Simulation summary

At the PBEsol level, Ga3PAs2 (P-3m1) shows a DOS near EF (about ±0.2 eV) of 0.457 states/eV per atom, a G_Hill of 30.11 GPa, a VRH-averaged elastic modulus E of 81.02 GPa, an elastic constant C11 of 129.8 GPa, an elastic constant C12 of 61.19 GPa and an elastic constant C13 of 71.61 GPa.